{"compound": "AuBaGeIn2", "space_group": "I4mm, tetragonal", "method": "r2SCAN-L", "density of states within about 0.4 eV of the Fermi energy [states/eV per atom]": 0.354}